First-principles data

Crystal	Symmetry	Case	Method	Energy of cleavage [J m-2]
3R-MoTe2	R3m	sheet, 4 layers	rVV10	0.46
epsilon-gallium(II) telluride	-	2D form, thickness of 3 layers	PET-OMat-S+D3(BJ) (machine-learned potential)	0.31